Compound  Symmetry  Functional  Remark  Mixing energy relative to Na2LaYS4 and Na2LaYTe4 in the P2/m structure [meV atom⁻¹]
Na2LaYTeS3  Pm  B1WC  doubtful: it includes the strain energy of another functional's geometry  40.41